Computed values

[TASK on r2SCAN+rVV10 geometries] orthorhombic (Pca2_1) Hf0.5Zr0.5O2(001) ferroelectric capacitor with O-terminated RuO2(100) electrodes at zero bias, 8 cation planes thick, ordered alloy, rutile RuO2 strained to fit the film, abrupt single-domain model, polarization counted from cubic fluorite, with 1 O added for each outermost cation at its top interface, polarized toward the top interface (remark: the same calculation in HSE06 missed its lab check; carriers spilled into the film in r2SCAN+rVV10, so barriers and fields reflect a pinned band edge, not the interface): electron barrier (interface that the polarization points away from) = 4.29 eV, electron barrier (interface that the polarization points toward) = 5.91 eV, hole barrier (interface that the polarization points away from) = 1.12 eV, hole barrier (interface that the polarization points toward) = -0.50 eV
[HSE06 band edges on the r2SCAN+rVV10 line-up] slab of Pca2_1 Hf0.5Zr0.5O2(111) in contact on both sides with the (111) surface of short-circuited platinum electrodes, 6 cation planes thick, ordered alloy, fcc Pt strained to fit the film, abrupt single-domain model, polarization counted from cubic fluorite, with 1/2 O added and 1/2 H added for each outermost cation at its top interface, polarized away from the top interface (remark: this method missed its lab check; an electrode reconstructed): electron barrier (interface that the polarization points away from) = 3.35 eV, electron barrier (interface that the polarization points toward) = 2.79 eV, hole barrier (interface that the polarization points away from) = 2.39 eV, hole barrier (interface that the polarization points toward) = 2.95 eV
[PBEsol with a finer k-mesh on r2SCAN+rVV10 geometries] orthorhombic (Pca2_1) ZrO2(001) ferroelectric capacitor with Ti-terminated TiN(111) electrodes at zero bias, 8 cation planes thick, rock-salt TiN strained to fit the film, abrupt single-domain model, polarization counted from cubic fluorite, with 1/2 H added for each outermost cation at its top interface, polarized away from the top interface (remark: the same calculation in HSE06 missed its lab check; a band edge is near the Fermi level in r2SCAN+rVV10, so carriers may spill into the film; electrons in the film probably pin an interface's barrier): electron barrier (interface that the polarization points away from) = 0.61 eV, electron barrier (interface that the polarization points toward) = 0.26 eV, hole barrier (interface that the polarization points away from) = 3.26 eV, hole barrier (interface that the polarization points toward) = 3.60 eV
[PBEsol with a finer k-mesh on r2SCAN+rVV10 geometries] a shorted capacitor of polar (Pca21) Hf0.5Zr0.5O2 (001) between Ti-ended TiN(111) electrodes, 8 cation planes thick, ordered alloy, rock-salt TiN strained to fit the film, abrupt single-domain model, polarization counted from cubic fluorite, with Zr in place of all the outermost cations at its top interface, polarized away from the top interface (remark: the same calculation in HSE06 missed its lab check; the film became distorted at an interface): electron barrier (interface that the polarization points away from) = 0.84 eV, electron barrier (interface that the polarization points toward) = 0.31 eV, hole barrier (interface that the polarization points away from) = 3.17 eV, hole barrier (interface that the polarization points toward) = 3.70 eV
[PBEsol with a finer k-mesh on r2SCAN+rVV10 geometries] polar tetragonal (P4mm) PbZr0.5Ti0.5O3(001) slab between the (001) faces of two short-circuited nickel electrodes, 16 cation planes thick, ending in (Zr,Ti)O2 below and PbO above, ordered alloy, fcc Ni strained to fit the film, single domain, polarized away from the top interface (remark: the same calculation in HSE06 missed its lab check; an interface reacted; carriers spilled into the film in r2SCAN+rVV10, so barriers and fields reflect a pinned band edge, not the interface): electron barrier (interface that the polarization points away from) = 0.98 eV, electron barrier (interface that the polarization points toward) = -0.15 eV, hole barrier (interface that the polarization points away from) = 1.43 eV, hole barrier (interface that the polarization points toward) = 2.56 eV
[r2SCAN+rVV10] a shorted capacitor of polar (Pca21) Hf0.5Zr0.5O2 (001) between Mo(110) electrodes, 8 cation planes thick, ordered alloy, bcc Mo strained to fit the film, abrupt single-domain model, polarization counted from cubic fluorite, with Ru in place of the metal of the electrode's first plane at its top interface, polarized toward the top interface (remark: the same calculation in HSE06 missed its lab check; an electrode reconstructed): electron barrier (interface that the polarization points away from) = 1.73 eV, electron barrier (interface that the polarization points toward) = 2.59 eV, hole barrier (interface that the polarization points away from) = 2.90 eV, hole barrier (interface that the polarization points toward) = 2.04 eV